gas-phase insertion reaction of SiCl2 with RuOF4 giving RuO(SiCl2F)F3; PBE0-D3(BJ) on a saddle from the learned potential OrbMol-v2 (remark: not checked against measurements; DFT didn't confirm this saddle); relative electronic energy ΔE of the singlet TS (separated reactants as zero) -5.4 kJ/mol
gas-phase oxidative addition Cu(hfac) + HCl → CuH(hfac)Cl, hfac: hexafluoroacetylacetonate; r2SCAN-D4 on a saddle from the learned potential OrbMol-v2 (remark: not checked against measurements; DFT didn't confirm this saddle); triplet-path TS energy relative to the isolated reactants (electronic, no ZPE) 163.4 kJ/mol
gas-phase ligand exchange between Mo(CH2CHCH2)4 and AlCl3 to form Mo(CH2CHCH2)3Cl and Al(CH2CHCH2)Cl2; ωB97M-V on a saddle from the learned potential OrbMol-v2 (remark: not checked against measurements; DFT didn't confirm this saddle); transition-state energy without ZPE or thermal corrections vs. the free reactants (singlet route, step 1 of 2) -17.6 kJ/mol
the gas-phase silylation Sb(N(CH3)2)3 + Si2H6 → Sb(N(CH3)2)2(SiH3) + SiH3N(CH3)2; PW6B95-D3(BJ) on a saddle from the learned potential OrbMol-v2 (remark: not checked against measurements; DFT didn't confirm this saddle); relative electronic energy ΔE of the singlet TS (separated reactants as zero) 85.7 kJ/mol
homogeneous gas reaction in which Pt(CH3)2(CO)2 oxidatively adds Cl2 to afford Pt(CH3)2Cl2(CO)2; PW6B95-D3(BJ) on a saddle from the learned potential OrbMol-v2 (remark: not checked against measurements; DFT didn't confirm this saddle); relative electronic energy ΔE of the singlet TS (separated reactants as zero) 104.8 kJ/mol
the gas-phase protolysis Ir(CH3O)F5 + CH3OH → Ir(CH3O)2F4 + HF; ωB97M-V on a saddle from the learned potential OrbMol-v2 (remark: not checked against measurements; DFT didn't confirm this saddle; strong spin-orbit coupling is left out); transition-state electronic energy relative to the separated reactants (quartet path, step 1 of 2) 11.7 kJ/mol
gas-phase ligand exchange between Nb(CH3O)5 and Zn(C2H5)2 to form Nb(C2H5)(CH3O)4 and Zn(C2H5)(CH3O); r2SCAN-D4 on a saddle from the learned potential OrbMol-v2 (remark: not checked against measurements; DFT didn't confirm this saddle); relative electronic energy ΔE of the singlet TS (separated reactants as zero) -48.2 kJ/mol
gas-phase ligand exchange PtH(MeCp)(CH3)2 + SiH4 → PtH2(MeCp)(CH3) + SiH3CH3; PW6B95-D3(BJ) on a saddle from the learned potential OrbMol-v2 (remark: not checked against measurements; DFT didn't confirm this saddle); relative electronic energy ΔE of the singlet TS (separated reactants as zero) 160.9 kJ/mol